Calculated properties

With r2SCAN+rVV10 with HSE06 band edges, we obtain for C on Bi's site in Ba2MgBiSb (space group Cmc21) (in the growth that favours it most) a formation energy at the VBM for charge state +1 of 2.86 eV, a formation energy at the VBM for charge state 0 of 2.83 eV and a formation energy at the VBM for charge state -1 of 3.47 eV.
Calculations on the (010) surface of La2NiO3F2 (space group Cccm) (ending in half a plane of O over F) with r2SCAN+U yield a surface energy per unit area of 1.1 J m-2.
With HSE06 hybrid DFT, we obtain for the point defect N_S in InSbS3 (space group #62) (4c position, (x, y, z) = (0.31, 0.25, 0.21)) a (3+/1−) CTL above the VBM of 0.81 eV and a (3+/1−) CTL below the CBM of 1.33 eV.
Calculations on the (100) surface of LaAu (space group Pnma) (ending in La over Au) with r2SCAN meta-GGA yield a change in distance of the outermost La atoms from the slab midplane on relaxation of -0.22 Å.
Calculations on a (130)-oriented surface of Ti4SiC2 (space group #63) (Si-terminated, with Ti beneath) with r2SCAN meta-GGA yield a tensile surface stress τ averaged over in-plane directions of 2.5 N/m.
With r2SCAN meta-GGA, we obtain for a (001)-oriented surface of niobium hemicarbide (space group #62) (terminated by a half-occupied layer of Nb, with C, C and 4 Nb beneath) a surface energy per unit area of 3.2 J m-2.
Calculations on the Mg_Ga-N_As associate in gallium monoarsenide with HSE06 hybrid DFT yield a total magnetisation (charge state -1) of 0 Bohr magnetons.
With HSE06 hybrid DFT, we obtain for the point defect V_S in C8H7KO2S (space group #14) (remark: further charges may be stable) a (2+/1+) CTL above the VBM of 1.11 eV, a (2+/1+) CTL below the CBM of 3.20 eV, a (1+/0) CTL above the VBM of 1.68 eV and a (1+/0) CTL below the CBM of 2.63 eV.
Calculations on Th(HPO3)2 (space group P-3m1) with r2SCAN+rVV10 yield a calculated smallest direct gap including spin–orbit coupling (SOC) of 5.79 eV.
Calculations on the point defect N_O in LaSiBO5 (space group #144) (Wyckoff position 3a at (0.33, 0.14, 0.31), chemical potentials most favourable to the defect) with r2SCAN with HSE06 band edges yield a formation energy at the VBM for charge state +1 of 2.26 eV, a formation energy at the VBM for charge state 0 of 2.71 eV and a formation energy at the VBM for charge state -1 of 4.69 eV.
Calculations on the point defect Zr_i in t-zirconium(IV) oxide with HSE06 hybrid DFT (remark: further charges may be stable) yield a (1+/0) CTL above the VBM of 4.28 eV and a (1+/0) CTL below the CBM of 1.44 eV.
With r2SCAN meta-GGA, we obtain for a (010)-oriented surface of CaYCuSe2S (space group #63) (Ca-terminated, with 2 Se beneath) an energy of filled surface states above the top of the valence band of 0.14 eV and a tensile surface stress τ averaged over in-plane directions of -0.9 N/m.